With r²SCAN molecular dynamics, we obtain for the recoil ejection of SiH2 from the surface of Si0.5Ge0.5(100)-(2×1), with one H on each dimer atom, then modified (added HF: 2.4 per nm²) (kick along the outward normal to the group SiH2 as a whole, which has 2 Si-Ge bonds to the surface and whose Si lies 2.95 Å below the highest atom, 1.22 nm² cell at 0 K) (remark: not checked against measurements) an estimated outward kinetic energy of the ejected SiH2 after a recoil of 5.216 eV of 0.12 eV and an estimated outward kinetic energy of the ejected SiH2 after a recoil of 6.97 eV of 2.02 eV.